DFT results

| compound | system | theory | volume per cation site [Å³] | mean in-plane stress (positive if tensile) [GPa] |
|---|---|---|---|---|
| Ti-doped orthorhombic Pbcn HfO2 with 6.25% of cation sites doped | clamped to the polar phase's (111) plane at +3% biaxial strain, in its own lowest orientation, one quasi-random Hf30Ti2O64 cell | r2SCAN+rVV10 | 35.79 | 1.8 |